Within DFT (PBEsol), the Σ99 (771)[1-10] symmetric tilt grain boundary in rock-salt MgO (remark: not checked against measurements; a lower structure may exist; may depend on the cell's size) is found to have a grain boundary energy of 1.630 J/m². the reaction Rh(cod)(Cp)* + O* → Rh(cyclo[CCHCHCHCH])(cod)* + OH* on Rh(111) precovered with 7.6 O per nm² (1.57 nm² cell, cod: 1,5-cyclooctadiene) was studied in r2SCAN+rVV10//rev-vdW-DF2 (remark: the same calculation in rev-vdW-DF2 missed its lab check on clean surfaces' barriers; the layer rearranges into a higher form than its reference, and a lower one may exist; the layer has a lower arrangement that the search missed; the search may have missed a lower arrangement of the layer; the slab's lower magnetic state isn't used), where its activation barrier from the separately adsorbed reactants equals 0.71 eV. Within HSE06-D3(BJ)//r2SCAN+rVV10, the reaction C2H2(g) → C2H2* (addition to dangling bonds; one C atom bonds to each site) at the two atoms of one dimer (bare Ge and bare Ge) on Cl-terminated Ge(001)-(2×1) except at the reaction site (2.56 nm² supercell) (remark: not checked against measurements) is found to have an adsorption energy before reaction (negative if bound) of -0.92 eV and a reaction energy (from the separated reactants to the product) of -2.29 eV. a Ga dangling bond with three N back-bonds plus an added Cl atom near the interface between SiO2 and GaN(1-100) (within GaN, 0.6 Å from interface no. 1) was studied in HISS (remark: one site in one model; a metastable level in HSE06; a lower structure may be missing; the same calculation in HSE06 missed its lab check), where its transition level above valence band of GaN (+1/0) equals 0.44 eV. Within optB88-vdW//rev-vdW-DF2, the reaction Hf(NH2)CpCl2* → Hf(NH2)CpCl* + Cl* on Hf/N-terminated HfN(100) (remark: this method puts whole depositions too far uphill) is found to have a reaction energy (each species adsorbed separately) of 0.10 eV. Pd_Ti in rutile titanium dioxide (charge +1, spin 1/2, about C1 symmetry, nucleus: Ti with 6 O at 1.82 to 2.19 Å, 2.19 Å from the atom with the most spin) was studied in HSE06 hybrid DFT (remark: not checked against measurements; a lower, rearranged state exists), where its quadrupole coupling eQVzz/h of ⁴⁷Ti equals -19.8 MHz and its field-gradient asymmetry η equals 0.83. An O atom (bonded to 2 In and 1 Ga at 1.85 to 2.07 Å) in a-InGaZnO (In:Ga:Zn = 2:1:2) (undefected host, quenched structure no. 6) was studied in r2SCAN with semicore states (remark: such values missed their lab check; a learned potential made the glass), where its quadrupole coupling C_Q of ¹⁷O equals 4.78 MHz. Within r2SCAN with semicore states, an O atom (bonded to 3 In and 1 Ga at 1.93 to 2.25 Å) in non-crystalline In-Ga oxide of metal composition In:Ga = 2:1 (undefected host, quenched structure no. 4) (remark: such values missed their lab check; a learned potential made the glass) is found to have a quadrupole coupling C_Q of ¹⁷O of 2.33 MHz. Within r2SCAN meta-GGA, ordered Ir-for-Ti substitution (1 per 8 Ti sites) in titanium nitride (TiN) (#225) (neutral Ti7IrN8 cell of symmetry Fm-3m, in tension along [100], other stresses relaxed) is found to have a transverse strain (along [010], at 12.5% tensile strain) of -2.8 %, a transverse strain (along [010], at 15% tensile strain) of -3.1 %, a transverse strain (along [010], at 17.5% tensile strain) of -3.3 %, a transverse strain (along [010], at 20% tensile strain) of -3.5 %, a transverse strain (along [010], at 22.5% tensile strain) of -3.8 % and a transverse strain (along [010], at 25% tensile strain) of -4.0 %. Within ωB97X-D3(BJ), the protolysis of CpIn by CH3CH2OH in the gas phase, giving In(CH3CH2O) and cyclopentadiene is found to have a In-O distance (new bond in the first product) of 2.02 Å, a In-O Mayer bond order (new bond in the first product) of 0.85, a Hirshfeld charge on the In in the first product of 0.34 e, a H-C distance (new bond in the second product) of 1.11 Å and a H-C Mayer bond order (new bond in the second product) of 0.92. the Ru/o-ZrO2/Ru stack in short circuit ((111)-oriented Pca2_1 film, (0001)-oriented metal) (6 cation planes thick, hcp Ru strained to fit the film, abrupt single-domain model, polarization counted from cubic fluorite, with 1/2 N added for each outermost cation at its top interface, polarized toward the top interface) was studied in PBEsol on r2SCAN+rVV10 geometries (remark: not checked against measurements; includes any change in the interface's reconstruction), where its energy change from the stoichiometric interface (relative to N2 at 0 K, uncorrected) equals -1.12 eV per N added. a single W adatom on Cu(100) with Cr in a quarter of its top layer was studied in DFT (PBEsol) (remark: the same calculation in r2SCAN+rVV10 missed its lab check on metal adatoms; the program warned about an electronic state; functionals disagree on its spin; the added element's arrangement is assumed; one such structure, met by chance), where its adsorption energy from the free atom, once it has entered or rearranged the surface equals -5.876 eV.